harmonic transition-state theory on optB88-vdW//rev-vdW-DF2 predicts that the reaction SiFI₃* → SiFI₂* + I* on Ru/Si-terminated CsCl-type RuSi(110) (remark: the same calculation in rev-vdW-DF2 missed its lab check on barriers; the saddle is mainly another motion than the bond's breaking) has a 200 °C forward rate constant, log10(k/s⁻¹) of 12.0, a 300 °C forward rate constant, log10(k/s⁻¹) of 12.1, a 400 °C forward rate constant, log10(k/s⁻¹) of 12.2, a log10 of the reverse reaction rate per site in s⁻¹ at unit coverages and 300 °C of -4.9 and a log10 of the reactive sticking coefficient at 300 °C of 0.0. harmonic transition-state theory on optB88-vdW//rev-vdW-DF2 predicts that the surface reaction CH3CHC(O)CHCHCHC_ads → CH2CHC(O)CHCHCHC_ads + H_ads on single-crystal Rh(111) (remark: the same calculation in rev-vdW-DF2 missed its lab check on barriers) has a 200 °C forward rate constant, log10(k/s⁻¹) of 5.6, a 300 °C forward rate constant, log10(k/s⁻¹) of 6.7, a 400 °C forward rate constant, log10(k/s⁻¹) of 7.6 and a log10 of the reverse reaction rate per site in s⁻¹ at unit coverages and 300 °C of 6.2. harmonic transition-state theory on rev-vdW-DF2 gives the reaction RuO(C6H6)* → RuO* + C6H6* on Ru(10-15) (remark: this method missed its lab check on barriers; a bond is so stretched that an adsorbate may be little more than its pieces) a 200 °C forward rate constant, log10(k/s⁻¹) of 9.7, a 300 °C forward rate constant, log10(k/s⁻¹) of 10.3 and a 400 °C forward rate constant, log10(k/s⁻¹) of 10.8. harmonic transition-state theory on rev-vdW-DF2 predicts that the reaction Pt(acac)* → Pt* + acac* on Pt(111) (acac: acetylacetonate) (remark: this method missed its lab check on barriers) has a 200 °C forward rate constant, log10(k/s⁻¹) of 4.2, a 300 °C forward rate constant, log10(k/s⁻¹) of 5.7, a 400 °C forward rate constant, log10(k/s⁻¹) of 6.7 and a log10 of the reverse reaction rate per site in s⁻¹ at unit coverages and 300 °C of 11.7. harmonic transition-state theory on optB88-vdW//rev-vdW-DF2 predicts that the elementary step CHNC(CH3)NC* + * → CH3CNCH* + CN* on Ir(111) (remark: the same calculation in rev-vdW-DF2 missed its lab check on barriers) has a 200 °C forward rate constant, log10(k/s⁻¹) of -3.2, a 300 °C forward rate constant, log10(k/s⁻¹) of -0.3, a 400 °C forward rate constant, log10(k/s⁻¹) of 1.7 and a log10 of the reverse reaction rate per site in s⁻¹ at unit coverages and 300 °C of 7.1. harmonic transition-state theory on RPBE//rev-vdW-DF2 gives the reaction BC* → B* + C* on Ni-terminated δ-Ni2Si(100) (axes b < a < c) a 200 °C forward rate constant, log10(k/s⁻¹) of 2.2, a 300 °C forward rate constant, log10(k/s⁻¹) of 4.1, a 400 °C forward rate constant, log10(k/s⁻¹) of 5.5 and a log10 of the reverse reaction rate per site in s⁻¹ at unit coverages and 300 °C of 8.8. harmonic transition-state theory on r²SCAN+rVV10//rev-vdW-DF2 predicts that SiCl2CH2CHCH2* → SiClCH2CHCH2* + Cl* on Co/Si-terminated CoSi(100) (remark: the same calculation in rev-vdW-DF2 missed its lab check on barriers; the slab's lower magnetic state isn't used) has a 200 °C forward rate constant, log10(k/s⁻¹) of 9.9, a 300 °C forward rate constant, log10(k/s⁻¹) of 10.3, a 400 °C forward rate constant, log10(k/s⁻¹) of 10.6 and a log10 of the reverse reaction rate per site in s⁻¹ at unit coverages and 300 °C of 9.5. harmonic transition-state theory on rev-vdW-DF2 predicts that BN* + * → B* + N* on Si-terminated TaSi2(10-12), with * a surface site (remark: this method missed its lab check on barriers) has a 200 °C forward rate constant, log10(k/s⁻¹) of 3.9, a 300 °C forward rate constant, log10(k/s⁻¹) of 5.5 and a 400 °C forward rate constant, log10(k/s⁻¹) of 6.6. harmonic transition-state theory on RPBE//rev-vdW-DF2 predicts that the surface reaction NH3* + O* ⟶ NH2* + OH* on the W(110) slab (remark: a lower minimum lies just before the saddle) has a common logarithm of the rate constant of the forward reaction in s⁻¹ per site, at 200 °C and unit coverages of 1.5, a common logarithm of the rate constant of the forward reaction in s⁻¹ per site, at 300 °C and unit coverages of 3.4 and a common logarithm of the rate constant of the forward reaction in s⁻¹ per site, at 400 °C and unit coverages of 4.7. harmonic transition-state theory on optB88-vdW//rev-vdW-DF2 gives the formation of surface-bound methylcyclopentadienyl and SiCl3 from adsorbed cyclo[C(CH3)(SiCl3)CHCHCHCH] on the Si termination of PtSi(011) (lattice constants b < a < c) (remark: the same calculation in rev-vdW-DF2 missed its lab check on barriers; further bonds break past the saddle) a 200 °C forward rate constant, log10(k/s⁻¹) of -5.6, a 300 °C forward rate constant, log10(k/s⁻¹) of -2.1, a 400 °C forward rate constant, log10(k/s⁻¹) of 0.4, a log10 of the reverse reaction rate per site in s⁻¹ at unit coverages and 300 °C of -8.7 and a log10 of the reactive sticking coefficient at 300 °C of -5.9. harmonic transition-state theory on RPBE//rev-vdW-DF2 predicts that SiHF* → SiF* + H* on the Si-terminated NiSi2(111) surface has a 200 °C forward rate constant, log10(k/s⁻¹) of 9.0, a 300 °C forward rate constant, log10(k/s⁻¹) of 9.7, a 400 °C forward rate constant, log10(k/s⁻¹) of 10.2 and a log10 of the reverse reaction rate per site in s⁻¹ at unit coverages and 300 °C of 10.3. harmonic transition-state theory on rev-vdW-DF2 predicts that CH3NHC* → CH2NHC* + H* on the Si-terminated CoSi2(111) surface (remark: this method missed its lab check on barriers) has a 200 °C forward rate constant, log10(k/s⁻¹) of -3.3, a 300 °C forward rate constant, log10(k/s⁻¹) of -0.7, a 400 °C forward rate constant, log10(k/s⁻¹) of 1.2 and a log10 of the reverse reaction rate per site in s⁻¹ at unit coverages and 300 °C of 0.3.